Simulation summary

We ran SevenNet-l3i5+D3(BJ) (machine-learned potential) on the (100) surface plane of Be1 Li1 P1 in P4/nmm, No. 129 (5.4 Å film) and found that its surface energy is 1.13 J m⁻². When the (110) surface plane of Mo4 Ta1 in I4/m, No. 87 (5.0 Å film) is calculated with rev-vdW-DF2 (remark: doubtful: it includes the strain energy of another functional's geometry), the surface energy is 3.46 J m⁻².